First-principles data

formula & system & theory & remark & result \\
\hline
amorphous indium gallium zinc oxide with an atomic ratio of In:Ga:Zn = 4:1:1 & In atom (with a share of the trapped electrons; neighbours O at 2.10, 2.11, 2.11, 2.15 and 2.53 Å; nearest metal In at 2.88 Å; 6.21 Å from the defect) at interstitial H (charge -1; as a hydroxyl; nearest metals Zn at 2.2 Å, In at 2.4 Å, In at 2.6 Å, Ga at 2.7 Å and Zn at 3.2 Å) & LAK on r2SCAN geometries & such values missed their lab check, which had only other elements; a learned potential made the glass; the structure isn't a minimum in HSE06; metals trap two of the electrons, and in HSE06 such forms are almost never as stable as charge +1; includes a lasting rearrangement of the glass & ¹¹⁵In C_Q 216 MHz; electric field gradient asymmetry parameter 0.38 \\
amorphous indium gallium zinc oxide with an atomic ratio of In:Ga:Zn = 1:1:4 & In atom (bonded to 6 O; 3.61 Å from the defect) at interstitial H (charge -1; as a hydroxyl; nearest metals Ga at 2.5 Å, Zn at 2.6 Å, Zn at 2.6 Å, In at 2.6 Å and Zn at 2.7 Å) & r²SCAN & such values missed their lab check, which had only other elements; a learned potential made the glass; it may ionize in a larger cell; metals trap two of the electrons, and in HSE06 such forms are almost never as stable as charge +1 & ¹¹⁵In C_Q 247 MHz; electric field gradient asymmetry parameter 0.53 \\
amorphous In-Ga-Zn oxide (In:Ga:Zn = 10:1:1) & In atom (bonded to 5 O and 1 H; to 5 O without the defect; 2.12 Å from the defect) at interstitial H (charge -1; as H on metal; nearest metals In at 1.8 Å, In at 2.1 Å, In at 2.8 Å, In at 2.8 Å and In at 2.8 Å) & HSE06 on r2SCAN geometries & such values missed their lab check, which had only other elements; a learned potential made the glass; usually not the lowest form at this charge; the sign means little, as η is near 1 & ¹¹⁵In C_Q -184 MHz \\
a-InGaZnO4 obtained at a quenching rate of 270 K ps⁻¹ & In atom (with a share of the trapped electrons; neighbours O at 2.05, 2.13 and 2.18 Å; nearest metal In at 2.80 Å; 4.16 Å from the defect) at an O vacancy holding one H (charge -1; as H on metal; the missing O was bonded to 2 In and 2 Ga; nearest metals Ga at 1.8 Å, Ga at 2.3 Å, In at 2.5 Å, Zn at 3.4 Å and In at 3.5 Å) & HSE06 on r2SCAN geometries & such values missed their lab check, which had only other elements; a learned potential made the glass; the structure isn't a minimum in HSE06; it may ionize in a larger cell; metals trap two of the electrons, and in HSE06 such forms are almost never as stable as charge +1; includes a lasting rearrangement of the glass & ¹¹⁵In C_Q 316 MHz; electric field gradient asymmetry parameter 0.71 \\
amorphous In-Ga oxide (In:Ga = 1:2) & In atom (neighbours O at 2.11, 2.15, 2.20, 2.31 and 2.63 Å; H at 1.75 Å; nearest metal Ga at 3.10 Å; 1.75 Å from the defect) at interstitial H (charge -1; as H on metal; nearest metals In at 1.8 Å, In at 2.0 Å, Ga at 2.8 Å, In at 3.0 Å and In at 3.6 Å) & HSE06 on r2SCAN geometries & such values missed their lab check, which had only other elements; a learned potential made the glass; usually not the lowest form at this charge; includes a lasting rearrangement of the glass; the sign means little, as η is near 1 & ¹¹⁵In C_Q -384 MHz; electric field gradient asymmetry parameter 0.95 \\
a-InZnO (In:Zn = 1:3) & In atom (bonded to 6 O; 3.92 Å from the defect) at an O vacancy (charge +2; the missing O was bonded to 1 In and 3 Zn; nearest metals Zn at 2.0 Å, Zn at 2.3 Å, In at 2.6 Å, Zn at 2.7 Å and Zn at 3.3 Å) & r²SCAN & such values missed their lab check, which had only other elements; a learned potential made the glass & ¹¹⁵In C_Q -124 MHz; electric field gradient asymmetry parameter 0.86 \\
a-InGaO (In:Ga = 1:1) & In atom (neighbours O at 2.09, 2.14, 2.14, 2.18 and 2.24 Å; nearest metal In at 3.05 Å; 2.13 Å from the defect) at an O vacancy (charge +2; the missing O was bonded to 2 In and 1 Ga; nearest metals In at 2.1 Å, Ga at 2.5 Å, In at 2.6 Å, In at 3.2 Å and In at 3.3 Å) & HSE06 on r2SCAN geometries & such values missed their lab check, which had only other elements; a learned potential made the glass; includes a lasting rearrangement of the glass & ¹¹⁵In C_Q 254 MHz; electric field gradient asymmetry parameter 0.18 \\
amorphous indium gallium zinc oxide with an atomic ratio of In:Ga:Zn = 2:1:2 & In atom (bonded to 5 O; 3.38 Å from the defect) at interstitial H (charge -1; as H on metal; nearest metals In at 1.8 Å, Zn at 1.8 Å, In at 3.0 Å, Zn at 3.1 Å and Zn at 3.2 Å) & HSE06 on r2SCAN geometries & such values missed their lab check, which had only other elements; a learned potential made the glass; usually not the lowest form at this charge & ¹¹⁵In C_Q -188 MHz \\
a-InZnO (In:Zn = 1:2) & In atom (bonded to 5 O at 2.06 to 2.33 Å), defect-free quenched configuration #1 & LAK on r2SCAN geometries & such values missed their lab check, which had only other elements; a learned potential made the glass & ¹¹⁵In C_Q -220 MHz \\
non-crystalline In2O3 & In atom (with a share of the trapped electrons; neighbours O at 2.07, 2.12, 2.20, 2.39 and 2.51 Å; nearest metal In at 2.87 Å; 1.84 Å from the defect) at an O vacancy (charge 0; the missing O was bonded to 4 In; nearest metals In at 1.6 Å, In at 1.8 Å, In at 2.2 Å, In at 2.5 Å and In at 3.6 Å) & HSE06 on r2SCAN geometries & such values missed their lab check, which had only other elements; a learned potential made the glass & ¹¹⁵In C_Q -254 MHz; electric field gradient asymmetry parameter 0.46 \\
amorphous In-Ga-Zn oxide (In:Ga:Zn = 3:1:2) & In atom (bonded to 5 O; 4.00 Å from the defect) at an O vacancy (charge 0; the missing O was bonded to 2 In and 1 Ga; nearest metals In at 1.7 Å, In at 1.9 Å, Ga at 2.3 Å, In at 3.3 Å and In at 3.7 Å) & HSE06 on r2SCAN geometries & such values missed their lab check, which had only other elements; a learned potential made the glass; it may ionize in a larger cell & ¹¹⁵In C_Q -218 MHz \\
a-InZnO (In:Zn = 1:1) & In atom (bonded to 6 O at 2.15 to 2.26 Å), defect-free quenched configuration #1 & HSE06 on r2SCAN geometries & such values missed their lab check, which had only other elements; a learned potential made the glass & ¹¹⁵In C_Q -167 MHz \\
amorphous indium gallium zinc oxide with an atomic ratio of In:Ga:Zn = 3:2:1 & In atom (bonded to 5 O at 2.06 to 2.44 Å), defect-free quenched configuration #2 & r2SCAN with semicore states & such values missed their lab check, which had only other elements; a learned potential made the glass; the sign means little, as η is near 1 & ¹¹⁵In C_Q -209 MHz \\
amorphous indium gallium zinc oxide with an atomic ratio of In:Ga:Zn = 5:1:6 & In atom (bonded to 5 O; 3.99 Å from the defect) at interstitial H (charge +1; as a hydroxyl; nearest metals Zn at 2.5 Å, In at 2.5 Å, Ga at 2.6 Å, Zn at 2.7 Å and Zn at 3.0 Å) & r²SCAN & such values missed their lab check, which had only other elements; a learned potential made the glass; includes a lasting rearrangement of the glass & ¹¹⁵In C_Q -222 MHz; electric field gradient asymmetry parameter 0.63 \\
amorphous In-Ga-Zn oxide (In:Ga:Zn = 5:1:3) & In atom (bonded to 5 O; 3.44 Å from the defect) at an O vacancy holding one H (charge +1; as H on metal; the missing O was bonded to 3 In and 1 Zn; nearest metals In at 2.0 Å, In at 2.2 Å, Zn at 2.2 Å, In at 2.7 Å and In at 3.5 Å) & HSE06 on r2SCAN geometries & such values missed their lab check, which had only other elements; a learned potential made the glass & ¹¹⁵In C_Q -124 MHz \\
amorphous indium gallium zinc oxide with an atomic ratio of In:Ga:Zn = 2:2:1 & In atom (neighbours O at 2.05, 2.15, 2.26, 2.40 and 2.64 Å; H at 1.72 Å; nearest metal Ga at 3.20 Å; 1.72 Å from the defect) at interstitial H (charge -1; as H on metal; nearest metals In at 1.7 Å, Ga at 2.5 Å, Ga at 2.6 Å, Ga at 3.3 Å and Ga at 3.3 Å) & HSE06 on r2SCAN geometries & such values missed their lab check, which had only other elements; a learned potential made the glass; the structure isn't a minimum in HSE06; usually not the lowest form at this charge & ¹¹⁵In C_Q -571 MHz; electric field gradient asymmetry parameter 0.84 \\
amorphous indium gallium zinc oxide with an atomic ratio of In:Ga:Zn = 4:2:3 & In atom (bonded to 6 O at 2.14 to 2.32 Å), defect-free quenched configuration #1 & r²SCAN & such values missed their lab check, which had only other elements; a learned potential made the glass & ¹¹⁵In C_Q 186 MHz; electric field gradient asymmetry parameter 0.44 \\
amorphous indium gallium zinc oxide with an atomic ratio of In:Ga:Zn = 3:1:1 & In atom (bonded to 6 O at 2.11 to 2.23 Å), defect-free quenched configuration #4 & r²SCAN & such values missed their lab check, which had only other elements; a learned potential made the glass & ¹¹⁵In C_Q 170 MHz; electric field gradient asymmetry parameter 0.80 \\
amorphous In-Ga oxide (In:Ga = 2:1) & In atom (with a share of the trapped electrons; neighbours O at 2.14, 2.16, 2.23 and 2.24 Å; nearest metal In at 2.90 Å; 1.81 Å from the defect) at an O vacancy (charge 0; the missing O was bonded to 2 In and 1 Ga; nearest metals In at 1.5 Å, In at 1.8 Å, Ga at 1.9 Å, Ga at 3.5 Å and In at 3.6 Å) & r²SCAN & such values missed their lab check, which had only other elements; a learned potential made the glass & ¹¹⁵In C_Q 274 MHz; electric field gradient asymmetry parameter 0.36 \\
a-InZnO (In:Zn = 5:1) & In atom (bonded to 6 O; 3.96 Å from the defect) at an O vacancy holding one H (charge +1; as H on metal; the missing O was bonded to 4 In and 1 Zn; nearest metals Zn at 1.9 Å, In at 2.4 Å, In at 2.6 Å, In at 2.8 Å and In at 2.8 Å) & LAK on r2SCAN geometries & such values missed their lab check, which had only other elements; a learned potential made the glass & ¹¹⁵In C_Q -178 MHz \\
a-InZnO (In:Zn = 1:5) & In atom (bonded to 7 O; to 6 O without the defect; 2.63 Å from the defect) at interstitial H (charge -1; as a hydroxyl; nearest metals Zn at 2.4 Å, Zn at 2.5 Å, Zn at 2.5 Å, Zn at 2.5 Å and Zn at 2.6 Å) & r²SCAN & such values missed their lab check, which had only other elements; a learned potential made the glass; it may ionize in a larger cell; metals trap two of the electrons, and in HSE06 such forms are almost never as stable as charge +1; the sign means little, as η is near 1 & ¹¹⁵In C_Q -119 MHz; electric field gradient asymmetry parameter 0.94 \\
a-InGaO (In:Ga = 3:1) & In atom (bonded to 6 O at 2.11 to 2.43 Å), defect-free quenched configuration #3 & HSE06 on r2SCAN geometries & such values missed their lab check, which had only other elements; a learned potential made the glass & ¹¹⁵In C_Q 235 MHz \\
amorphous indium gallium zinc oxide with an atomic ratio of In:Ga:Zn = 1:2:1 & In atom (bonded to 5 O; 3.70 Å from the defect) at an O vacancy holding one H (charge +1; as H on metal; the missing O was bonded to 1 In, 2 Ga and 1 Zn; nearest metals Ga at 1.8 Å, Ga at 2.1 Å, In at 2.2 Å, Zn at 2.4 Å and Zn at 3.6 Å) & r²SCAN & such values missed their lab check, which had only other elements; a learned potential made the glass & ¹¹⁵In C_Q 241 MHz; electric field gradient asymmetry parameter 0.45 \\
amorphous In-Ga-Zn oxide (In:Ga:Zn = 1:1:2) & In atom (bonded to 5 O; to 6 O without the defect; 2.19 Å from the defect) at an O vacancy (charge 0; the missing O was bonded to 3 In and 1 Zn; nearest metals In at 1.8 Å, Zn at 1.8 Å, In at 2.2 Å, In at 2.9 Å and Zn at 3.7 Å) & r²SCAN & such values missed their lab check, which had only other elements; a learned potential made the glass & ¹¹⁵In C_Q -244 MHz; electric field gradient asymmetry parameter 0.29 \\